Calculated properties

formula  symmetry  method  result
TaRhPtCu  I-4m2  DFT (r2SCAN)  Vzz(Pt) 5.58 ×10²¹ V/m²; η of the EFG at Pt 0.00
Mg2IrPd  P4/mmm  DFT (r2SCAN)  Vzz(Ir) -9.50 ×10²¹ V/m²; η of the EFG at Ir 0.00
V3PtBe8  P3m1  DFT (r2SCAN)  Vzz(Pt) 0.09 ×10²¹ V/m²; η of the EFG at Pt 0.00
ThTiPt4Al2  R-3m  DFT (r2SCAN)  Vzz(Th) -3.74 ×10²¹ V/m²; unsigned quadrupole coupling constant (QCC) of Th 282 MHz; highest nuclear quadrupole resonance frequency of thorium 84.5 MHz
Mo2Ir2PtB5  Imm2  DFT (r2SCAN)  Vzz(Ir) 12.9 ×10²¹ V/m²; η of the EFG at Ir 0.78
Y4AuTe2S  P2/m  r2SCAN+rVV10  Vzz(Au) -29.0 ×10²¹ V/m²; η of the EFG at Au 0.73; unsigned quadrupole coupling constant (QCC) of Au 384 MHz; highest nuclear quadrupole resonance frequency of gold 208 MHz
HgP15  P-1  r2SCAN+rVV10  Vzz(Hg) -30.9 ×10²¹ V/m²; η of the EFG at Hg 0.57; unsigned quadrupole coupling constant (QCC) of Hg 289 MHz; highest nuclear quadrupole resonance frequency of mercury 152 MHz
Pr2AuP2O  C2/m  DFT (r2SCAN)  Vzz(Au) 55.2 ×10²¹ V/m²; η of the EFG at Au 0.33; unsigned quadrupole coupling constant (QCC) of Au 730 MHz; highest nuclear quadrupole resonance frequency of gold 372 MHz; η of the EFG at O 0.35
K2U2NpS6  C2/m  r2SCAN+rVV10  Vzz(K) -1.39 ×10²¹ V/m²; η of the EFG at K 0.05; unsigned quadrupole coupling constant (QCC) of K 2.02 MHz; highest nuclear quadrupole resonance frequency of potassium 1.01 MHz
Ir2NbGa  P4/mmm  DFT (r2SCAN)  Vzz(Ir) 4.64 ×10²¹ V/m²; η of the EFG at Ir 0.00; unsigned quadrupole coupling constant (QCC) of Ir 91.6 MHz; highest nuclear quadrupole resonance frequency of iridium 45.8 MHz; Vzz(Nb) -0.27 ×10²¹ V/m²
TaNb2Ir3  P4/mmm  DFT (r2SCAN)  Vzz(Ta) 0.75 ×10²¹ V/m²; unsigned quadrupole coupling constant (QCC) of Ta 57.8 MHz; highest nuclear quadrupole resonance frequency of tantalum 12.4 MHz
Sc3Os2Al  P4/mmm  DFT (r2SCAN)  Vzz(Os) 2.32 ×10²¹ V/m²; η of the EFG at Os 0.00; unsigned quadrupole coupling constant (QCC) of Os 48.3 MHz; highest nuclear quadrupole resonance frequency of osmium 24.1 MHz
MnIrAsO6  P-31c  r2SCAN+U  Vzz(Ir) 1.00 ×10²¹ V/m²; η of the EFG at Ir 0.00
Ca3PdPt  P21/c  DFT (r2SCAN)  Vzz(Pt) -15.5 ×10²¹ V/m²; η of the EFG at Pt 0.89
Rh2IrZn9  P-1  DFT (r2SCAN)  Vzz(Ir) 10.4 ×10²¹ V/m²; η of the EFG at Ir 0.77; unsigned quadrupole coupling constant (QCC) of Ir 205 MHz; highest nuclear quadrupole resonance frequency of iridium 112 MHz
Hf4PtGe  P4/mcc  DFT (r2SCAN)  Vzz(Hf) 10.0 ×10²¹ V/m²; η of the EFG at Hf 0.11; unsigned quadrupole coupling constant (QCC) of Hf 817 MHz; highest nuclear quadrupole resonance frequency of hafnium 175 MHz; Vzz(Pt) -12.3 ×10²¹ V/m²; η of the EFG at Pt 0.00
InGeIrO6  P-31c  DFT (r2SCAN)  Vzz(Ir) 8.17 ×10²¹ V/m²; η of the EFG at Ir 0.00; unsigned quadrupole coupling constant (QCC) of Ir 161 MHz; highest nuclear quadrupole resonance frequency of iridium 80.6 MHz
YRhAgAu  Pmmm  DFT (r2SCAN)  Vzz(Au) 15.5 ×10²¹ V/m²; η of the EFG at Au 0.75; unsigned quadrupole coupling constant (QCC) of Au 205 MHz; highest nuclear quadrupole resonance frequency of gold 112 MHz
Hf2IrAl3  P63/mmc  DFT (r2SCAN)  Vzz(Hf) 0.86 ×10²¹ V/m²; η of the EFG at Hf 0.00; unsigned quadrupole coupling constant (QCC) of Hf 69.7 MHz; highest nuclear quadrupole resonance frequency of hafnium 14.9 MHz; Vzz(Ir) 7.32 ×10²¹ V/m²; η of the EFG at Ir 0.00
C14H14Br4Hg2S2  C2/c  r2SCAN+rVV10  Vzz(Hg) -38.0 ×10²¹ V/m²; η of the EFG at Hg 0.56; unsigned quadrupole coupling constant (QCC) of Hg 355 MHz; highest nuclear quadrupole resonance frequency of mercury 187 MHz
Mg5PdAu2In2  P4/mbm  DFT (r2SCAN)  Vzz(Au) -7.11 ×10²¹ V/m²; η of the EFG at Au 0.99
BaAu4In3  P4/mmm  DFT (r2SCAN)  Vzz(Au) 4.76 ×10²¹ V/m²; η of the EFG at Au 0.81
IrIn2  Fddd  DFT (r2SCAN)  Vzz(Ir) -21.3 ×10²¹ V/m²; η of the EFG at Ir 0.44; unsigned quadrupole coupling constant (QCC) of Ir 420 MHz; highest nuclear quadrupole resonance frequency of iridium 217 MHz
CsHgI3  C2/m  r2SCAN+rVV10  Vzz(Hg) -16.1 ×10²¹ V/m²; η of the EFG at Hg 0.88